| crystal | symmetry | case | method | remark | highest optical phonon frequency at Γ [cm⁻¹] |
|---|---|---|---|---|---|
| GaInF4 | C2/c | - | HSE06 | without LO-TO splitting | 597 |
| stannite Cu2ZnGeSe4 | I-42m | +2% biaxial strain in the (001) plane | r2SCAN | without LO-TO splitting | 257 |
| trigonal PbHg₂ZnTe₄ (lead mercury zinc telluride) | P3m1 | - | PBEsol | without LO-TO splitting | 166 |
| KCuF2 | R-3m | - | SevenNet-l3i5 (machine-learned potential) | without LO-TO splitting | 584 |
| hexagonal molybdenum mononitride | P6₃/mmc | (10-10)-plane biaxial strain: +2.4% | HSE06 | without LO-TO splitting | 598 |
| LuFCl2 | C2/c | at 8 GPa | r2SCAN | without LO-TO splitting | 541 |
| rhombohedral Ti₂GaN (titanium gallium nitride) | R-3m | [1-100], [0001] shear strain component = +2.25% | HSE06 | without LO-TO splitting | 620 |
| monoclinic Al₇InN₅AsP₂ | Pm | +2% uniaxial strain parallel to [010] | PBEsol | without LO-TO splitting | 712 |
| tetragonal LaFeGe (lanthanum iron germanide) | I4₁md | - | PBEsol | not the ground state; without LO-TO splitting | 256 |
| monoclinic La₆As₂SbBi₃ | C2/m | at 3 GPa | r2SCAN | without LO-TO splitting | 159 |
| orthorhombic Sn₂Pb₂SSe₃ | Pmm2 | -1.5% uniaxial strain parallel to [010] | PBEsol | without LO-TO splitting | 177 |
| Ta4NbW | C2/m | - | PET-OMAD-S (machine-learned potential) | without LO-TO splitting | 199 |